DFT results

Formula, Space group, Case, Functional, Remark, Result
SiH₂Cl₂(a) → SiH₂Cl(a) + Cl(a) on the Si-terminated (111) face of CoSi₂, -, -, harmonic transition-state theory on RPBE//rev-vdW-DF2, "the reactant is unbound in this method, so this means little", log10 of the forward rate coefficient in s⁻¹ at 200 °C 1.5; log10 of the forward rate coefficient in s⁻¹ at 300 °C 3.3; log10 of the forward rate coefficient in s⁻¹ at 400 °C 4.6
perovskite BaSnO3, -, "(001) film at +3% biaxial strain, space group Fmmm", LDA, not checked against measurements; its symmetry isn't settled, energy of the strained cell relative to the stress-free cell 112.5 meV per formula unit; ½(σ_11 + σ_22) in the film plane (positive when tensile) 8.3 GPa
amorphous oxide with a metal composition of In:Ga:Zn = 1:4:1, -, "O atom (of a hydroxyl; neighbours Ga at 1.94 Å (which has 4 O), Zn at 2.04 Å (4 O); H at 0.970 Å; 0.97 Å from the defect) at interstitial H (charge +1; as a hydroxyl; nearest metals Ga at 2.5 Å, Zn at 2.5 Å, In at 3.0 Å, Ga at 3.4 Å and In at 3.4 Å)", HSE06 ΔSCF on r2SCAN geometries, "a learned potential made the glass; without the cell's charged background, about 0.2 eV higher per unit of positive charge", oxygen 1s core-level binding energy minus its mean value in the film without defects 1.80 eV
reduced-density amorphous InGaZnO₄ (ρ = 4.75 g cm⁻³), -, "O atom (bonded to 2 In and 1 Ga; 3.69 Å from the defect) at an O vacancy holding one H (charge +1; as H on metal; the missing O was bonded to 3 In; nearest metals In at 1.9 Å, In at 2.1 Å, In at 2.1 Å, Zn at 3.2 Å and Zn at 3.4 Å)", r2SCAN, such values missed their lab check; a learned potential made the glass, oxygen-17 quadrupolar coupling C_Q -4.07 MHz; quadrupole asymmetry parameter η 0.58
Ga(CH₃)₃ + BCl₃ → Ga(CH₃)₂Cl + BCl₂CH₃ (gas-phase ligand exchange), -, -, r2SCAN-D4//ωB97X-D3(BJ), not checked against measurements, enthalpy of the singlet transition state relative to the separated reactants at 298 K 14.4 kJ/mol
beta-Si3N4, P63/m, "Ti on Si's site, charge -1, spin 1/2, about Cs symmetry, nucleus: Si with 4 N at 1.67 to 1.74 Å, 2.99 Å from the atom with the most spin, mean of 2 alike", PBEsol on HSE06 geometries, -, Voronoi atomic spin population ρ 0.011 electrons
one tantalum atom substituting for nickel in the uppermost plane of the nickel-terminated (100) face of delta-Ni₂Si, -, lattice parameters b < a < c, r2SCAN+rVV10 on rescaled rev-vdW-DF2 geometries, "the same calculation in rev-vdW-DF2 missed its lab check on pure metals; the clean slab may be magnetic; run without spin, though it may be magnetic", substitution energy of Ta for Ni relative to solid Ta and ferromagnetic bulk Ni 1.48 eV
"polar orthorhombic (Pca21) ZrO₂ with La on 6.25% of the cation sites and compensating vacancies on 1.56% of the O sites, with the dopants filling adjacent cation planes in turn, normal to the polar phase's b axis", -, "free of stress, Zr₃₀La₂O₆₃ per cell, coherent 180° polarization switching through the tetragonal (t) phase", LDA, the same calculation in r2SCAN+rVV10 missed its lab check; real films switch at far lower fields, "forward intrinsic coercive field (maximum-slope estimate from the switching path) 15.0 MV/cm; E_c,int from the path's maximum slope, backward direction 11.6 MV/cm"
TiFCl₂⁺ + Cl + 2e⁻ channel in electron ionization of gaseous TiFCl₃, -, -, r2SCAN-D4//ωB97X-D3(BJ), not checked against measurements, thermochemical threshold at 0 K 13.01 eV
"(0001) surface of GaN, three quarters of its topmost gallium atoms capped by OH and the remainder by H₂O, following adsorption of 7.6 HCl per square nanometer", -, lateral cell area of 1.05 nm², RPBE//r2SCAN+rVV10, "a rebuilt layer, which a real surface needn't reach; the polar slab has an unscreened field; the starting surface has a lower form", "vacuum potential energy step change from the unmodified surface, relative to the deep-slab potential 1.36 eV"
zinc-blende boron monophosphide, -, "hafnium-on-boron substitution (Hf_B), net charge +1, off-centre Hf in the optimised geometry", PBEsol (partly with r2SCAN force constants) + T-matrix, "not checked against measurements; from a small supercell, whose images affect the defect strongly", resonance frequency for phonon scattering 2.8 THz
zircon-type ZrSiO₄, -, "indium-on-zirconium substitution (In_Zr), atoms exchanged with reservoirs of the pure elements", HSE06, a lower state may be missing; a hybrid suits this metal reservoir poorly; not checked against measurements, E_form (E_F at midgap) 6.58 eV; ground-state defect charge for E_F − E_V = E_g/2 -1 e; defect formation energy of the +1 charge state for E_F at the valence band edge 8.74 eV; defect formation energy of the -1 charge state for E_F at the valence band edge 9.80 eV
isolated neutral Ca–Fe atom pair, -, "lowest state identified, atoms colliding head-on, vs. initial relative kinetic energy", scalar-relativistic MP2, "not checked against measurements; less sure, as one determinant describes the pair poorly", minimum approach distance at an energy of 1 eV 1.938 Å
MoOCl₄* → MoOCl₃* + Cl* on Mo(110) precovered with 8.0 Cl/nm², -, simulation cell of 1.12 nm² in the surface plane, r2SCAN+rVV10//rev-vdW-DF2, "the same calculation in rev-vdW-DF2 missed its lab check on clean surfaces' barriers; the layer rearranges into a higher form than its reference, and a lower one may exist; an adsorbed state may be short-lived; only an estimate, as no saddle converged", activation energy (E_a) relative to the adsorbed reactant state 0.60 eV
bare RuAl (110) substrate, -, "surface Ru atom (bonded to 6 Al and 4 Ru, and to C of the adsorbate; 0.1 Å above the adsorbate-free surface's top heavy atom; one of 2 alike) beside reacted Mo(CO)6 (split into C5MoO5 (on Al and Ru) and CO (on Al and Ru)), areal coverage of 1.00 per square nanometer", r2SCAN+rVV10, other products may be lower, Ru-Al bond length (min) 2.55 Å; maximum Ru–Al bond length 2.66 Å; shortest Ru–Ru bond 2.91 Å; longest Ru–Ru bond length 3.07 Å; d(Ru–C_ads) 2.13 Å
reaction Ru(acac)2(CO)2* → Ru(acac)(CO)2* + acac* on Ru(0001) precovered with 1.9 acac per nm², -, "1.59 nm² cell, acac: acetylacetonate", rev-vdW-DF2, a lower path may have been missed; DFT didn't follow the whole path, Ru-O separation at the saddle point for the dissociating bond 2.26 Å; modulus of the imaginary harmonic frequency of the transition structure on a rigid slab 119 cm⁻¹; Bader charge on the adsorbate in the transition state (net) -1.42 e; E_ZPE(TS) − E_ZPE(IS) -0.07 eV
reaction NiSi(s) + SiH4(g) → NiSi2(s) + 2 H2(g), -, -, rev-vdW-DF2, not checked against measurements, ΔE_el for the reaction -0.23 eV; reaction free energy at 200 °C with each gas at 1 bar -0.75 eV; reaction free energy at 300 °C with each gas at 1 bar -0.85 eV; reaction free energy at 400 °C with each gas at 1 bar -0.95 eV
near-interface interstitial H atom in the Al₂O₃-on-GaN(0001) stack, -, "in GaN, 2.5 Å from the Ga-face GaN(0001)/Al₂O₃ interface (no. 1), bonded to 1 N for q = +1 and 2 Ga for q = -1", TASK, one site in one model; one charge is only metastable; its depth differs with its charge; the same calculation in HSE06 missed its lab check, Fermi level position above the GaN VBM where the stable charge state changes between +1 and 0 3.92 eV
pair of adjacent S vacancies in the same atomic plane of a freestanding 2H-MoS₂ monolayer, -, -, HSE06, not checked against measurements, binding energy for neutral defects (positive = bound) 0.05 eV
gaseous Nb(OH)4⁺, -, "singlet, cation of: tetrahydroxoniobium", ωB97X-D3(BJ), -, distance from central Nb to ligand O 1.814 Å; narrowest O–Nb–O angle 109 degrees; widest angle at niobium between two Nb–O bonds 110 degrees
gas-phase dissociative ionization e⁻ + RuCpEt → RuCp⁺ + C2H5 + 2 e⁻, -, -, PBE0-D3(BJ)//ωB97X-D3(BJ), not checked against measurements, thermochemical threshold at 0 K 8.77 eV
adsorbate-free Ir(111), -, "surface Ir atom (bonded to H and 9 Ir, and to Si of the adsorbate; 0.2 Å above the adsorbate-free surface's top heavy atom; one of 5 alike) beside reacted trisilylamine (split into H3NSi3 (on Ir) and 6 × H (on Ir)), areal coverage of 0.98 per square nanometer", r2SCAN+rVV10, other products may be lower, length of the Ir–H bond 1.60 Å; shortest Ir–Ir bond 2.67 Å; longest Ir–Ir bond length 2.87 Å; d(Ir–Si_ads) 2.36 Å
C on S's site in free-standing monolayer 1T-ZrS2, -, -, HSE06, -, "charge state with the lowest formation energy at midgap E_F 0.00 e; maximum stable defect charge q_max 2 e; stable charge state, min. -2 e"
gaseous MoCpMe, -, name: (cyclopentadienyl)(methyl)molybdenum, PBE0-D3(BJ)//ωB97X-D3(BJ), "the singlet is spin-contaminated, so the true gap is probably about twice this", E_el(S = 0) − E_el(S = 1) 0.24 eV